DFT results

According to r²SCAN+rVV10, MoO2Cl2 adsorbed on diamond(100)-(2×1), with one H on each dimer atom (coverage 0.99 per nm², intact) has a closest-contact distance between adsorbate Mo and surface H atoms not bonded to each other of 3.14 Å, a largest change in molybdenum-oxygen bond length on adsorption of 0.003 Å and a largest change in molybdenum-chlorine bond length on adsorption of 0.003 Å.
According to r²SCAN+rVV10, MoO2Cl2 on the 2×1 reconstructed Ge(100) surface terminated by one H per dimer atom (0.78 intact molecules per nm²) (remark: at best metastable, as a reacted form is lower in r2SCAN+rVV10) has a closest-contact distance between adsorbate Mo and surface H atoms not bonded to each other of 2.59 Å, a largest change in molybdenum-chlorine bond length on adsorption of 0.017 Å and a largest change in molybdenum-oxygen bond length on adsorption of 0.011 Å.
At the r²SCAN+rVV10 level, Mo(C6H6)2 on low-cristobalite SiO2(101) with OSiMe3 and OH densities of 2.4 and 2.4 per nm², respectively (0.61 intact molecules per nm²) (remark: one of several forms of this termination) shows a closest-contact distance between adsorbate Mo and surface H atoms not bonded to each other of 3.37 Å and a largest change in molybdenum-carbon bond length on adsorption of 0.016 Å.
According to r²SCAN+rVV10, Mo(C6H6)2 on OH/H-terminated Si(100)-(2×1), one of each per dimer, with the OH groups all on one side of the dimer row (0.85 intact molecules per nm²) (remark: the gap nearly closes, so it's sensitive to the cell and method) has a closest-contact distance between adsorbate Mo and surface H atoms not bonded to each other of 2.72 Å and a largest change in molybdenum-carbon bond length on adsorption of 0.025 Å.